| crystal | space group | system | theory | electron work function [eV] |
|---|---|---|---|---|
| (010) monoclinic CuHf2Ge surface | P21/m, no. 11 | 7.5 Å film | r2SCAN+D3(BJ)-ATM | 3.66 |